Compound	Symmetry	Theory	Shear modulus [GPa]	Young's modulus of elasticity [GPa]
Co₂PdPtGe₂	P4mm, no. 99	r²SCAN	36	100
FeSnN₂	Pna2₁, no. 33	r²SCAN	47	128
ZnCoSe₂	P4̄m2, no. 115	r2SCAN+rVV10	28	74
OsTe₂Cl₁₂	P1̄, no. 2	r2SCAN+rVV10	6	17
MnZr₂O₅	Cmcm, no. 63	r2SCAN+U	54	147
Fe₃Ni₃P₂	C2, no. 5	r²SCAN	74	197
Zr2Nb2Mn6ZnGa	P-3m1	r²SCAN	82	193
MoRh8	I4/mmm	r²SCAN	161	406
Ba₃Ru₂O₉	R3̄c, no. 167	r²SCAN	31	83
Ni₂Th₇N₅	Cmmm, no. 65	r²SCAN	68	176
BeMnF₆	Cc, no. 9	r2SCAN+U	29	61
Bi₂Sb₂TeSe₅	P1̄, no. 2	r2SCAN+rVV10	16	39
glaserite-type K₃Na(SeO₄)₂	P3̄m1, no. 164	r²SCAN	21	52
YSc₂Fe₄Ni₂Si₆	I4/mmm, no. 139	r²SCAN	71	181
GdAsO₃	Cm, no. 8	r²SCAN	30	75
MgB₆H₅	Imma, no. 74	r²SCAN	5	12
La5Mn3N8	P4/mmm	r²SCAN	72	179
MoB₄	P6₃/mmc, no. 194	r²SCAN	223	533
FeCo₃	Immm, no. 71	r²SCAN	111	281
Na₃Fe₂IrAs₃	Pmmn, no. 59	r²SCAN	30	76
β-Nb₂N	P3̄1m, no. 162	r²SCAN	135	348
Mg₃MnFe₄Mo₄O₁₆	P2, no. 3	r2SCAN+U	66	175
BeSO₄	I4̄, no. 82	r²SCAN	37	83
Fe₂Ni₄H	Cmmm, no. 65	r²SCAN	86	227
Hf₁₂Re₃Ir₄₉	I4/mmm, no. 139	r²SCAN	195	486
Hf₃Ni₂Si₃	Cmcm, no. 63	r²SCAN	101.9	257
Cu₂Ni₅O₈	I4/m, no. 87	r2SCAN+U	82	214
LaTiRuO₆	P312, no. 149	r²SCAN	53	143
VNiSb	I4/mmm, no. 139	r²SCAN	49	130
Rh2PtSn	Pmmn	r²SCAN	48	134
orthorhombic perovskite YCoO₃	-	r2SCAN+U	111	285
InSe	R3̄, no. 148	r2SCAN+rVV10	10	26